Calculated properties

According to rev-vdW-DF2, Ru(acac)(CO)2 adsorbed on Al/Ru-terminated RuAl(110) (acac: acetylacetonate) has a nearest surface Al distance from adsorbate Ru of 2.37 angstrom, a shortest bond from adsorbate Ru to surface Ru of 2.69 angstrom, a nearest surface Ru distance from adsorbate C of 1.98 angstrom, a nearest surface Ru distance from adsorbate O of 2.25 angstrom, a longest carbon-carbon bond length in the adsorbate of 1.52 angstrom and a longest intra-adsorbate Ru-O bond length of 2.23 angstrom.